Simulation summary

According to HSE06-D3(BJ)//r2SCAN+rVV10, the reaction O-H* + Hf(NO3)4 → O-Hf(NO3)3* + HNO3 at a full inhibitor layer of (dimethylamino)trimethylsilane (bound by SiMe3(NMe2) + H* → SiC3H9* + C2H7N; 2.8 per nm²) on OH-terminated amorphous SiO2 (4.1 OH nm⁻²) (slab cell with a surface area of 1.45 nm²) (remark: not checked against measurements; one patch of a glass that a learned potential made; the slab has a lower form) has a transition-state energy (relative to the separated reactants) of 1.77 eV, an activation barrier (from the adsorbed state) of 2.42 eV, a shift of the transition-state energy by the inhibitor (inhibited less uninhibited surface, each at its best site) of 2.12 eV, a reaction energy (from the separated reactants to the adsorbed products) of 1.54 eV and a reaction energy (from the separated reactants to the separated products) of 1.49 eV.